DFT results

formula  space group  case  functional  remark  result
AuAg3Se2  #214  selenium-site bromine (Br_Se), growth conditions giving the lowest defect formation energy  r2SCAN with HSE06 band edges  -  E_f(q = +1, E_F = E_VBM) 0.46 eV; E_f(q = 0, E_F = E_VBM) 1.34 eV
t-zirconium oxide  -  interstitial copper (Cu_i)  r2SCAN with HSE06 band edges  further charges may be stable  (2+/3+) thermodynamic transition level above the valence band edge 1.46 eV; (2+/3+) thermodynamic transition level below the conduction band edge 4.25 eV; (+/2+) thermodynamic transition level above the valence band edge 2.23 eV; (+/2+) thermodynamic transition level below the conduction band edge 3.47 eV; (-/+) thermodynamic transition level above the valence band edge 5.02 eV; (-/+) thermodynamic transition level below the conduction band edge 0.68 eV
MgIrPdSn  F-43m  (111) surface, ending in Mg over Ir  r2SCAN meta-GGA  -  workfunction 3.36 eV
SnNb2O6 (tin niobate)  #15  oxygen-site vacancy (V_O), 8f site at (0.07, 0.08, 0.59)  HSE06 hybrid DFT  further charges may be stable  (+/2+) thermodynamic transition level above the valence band edge 1.78 eV; (+/2+) thermodynamic transition level below the conduction band edge 0.72 eV; (0/+) thermodynamic transition level above the valence band edge 1.93 eV; (0/+) thermodynamic transition level below the conduction band edge 0.57 eV
Hf2BaO5  #12  barium-site vacancy (V_Ba), Wyckoff 2a (0, 0, 0), at the chemical potential limit that most favors the defect  r2SCAN with HSE06 band edges  -  formation energy ΔE_f with the Fermi level at the center of the bandgap 0.01 eV
Heusler FeCo2Ge  -  (111) surface, Ge-terminated, with Co beneath and, on the other side, Co-terminated, with Fe beneath  r2SCAN meta-GGA  -  average surface formation energy 2.33 J/m²; azimuthally averaged mean surface stress (tensile > 0) 3.3 N/m
4H-carborundum  -  carbon–silicon divacancy (V_C–V_Si)  HSE06 hybrid DFT  shallow levels aren't counted  highest stable charge state 1 e; lowest stable charge state -3 e
wurtzite AlN  P63mc  Zr on Al's site next to a vacancy of N  r2SCAN meta-GGA  -  association energy for Zr_Al^{+} + V_N^{2+} → (Zr_Al–V_N)^{3+} (isolated defects minus complex) -0.60 eV; association energy for Zr_Al^{+} + V_N^{+} → (Zr_Al–V_N)^{2+} (isolated defects minus complex) -0.22 eV; association energy for Zr_Al^{+} + V_N^{0} → (Zr_Al–V_N)^{+} (isolated defects minus complex) 1.29 eV; association energy for Zr_Al^{0} + V_N^{0} → (Zr_Al–V_N)^{0} (isolated defects minus complex) 2.67 eV; association energy for Zr_Al^{0} + V_N^{-} → (Zr_Al–V_N)^{-} (isolated defects minus complex) 3.26 eV; association energy for Zr_Al^{-} + V_N^{-} → (Zr_Al–V_N)^{2-} (isolated defects minus complex) 3.58 eV
Y2WO6 (yttrium oxytungstate)  #19  oxygen-site nitrogen (N_O), Wyckoff 4a (0.18, 0.64, 0.82), at the chemical potential limit that most favors the defect  r2SCAN with HSE06 band edges  further charges may be stable  formation energy ΔE_f with the Fermi level at the center of the bandgap 2.08 eV
Zr3O3N2  Cm  interstitial H, in the growth that favours it most  r2SCAN with HSE06 band edges  -  formation energy ΔE_f with the Fermi level at the center of the bandgap 0.71 eV
Cu2SiSe3  #9  interstitial selenium (Se_i)  DD-RSH-CAM  further charges may be stable  (2-/0) thermodynamic transition level above the valence band edge 1.51 eV; (2-/0) thermodynamic transition level below the conduction band edge 0.28 eV
ScInB2O6  #148  scandium-site magnesium (Mg_Sc)  HSE06 hybrid DFT  further charges may be stable  (-/0) thermodynamic transition level above the valence band edge 0.62 eV; (-/0) thermodynamic transition level below the conduction band edge 5.35 eV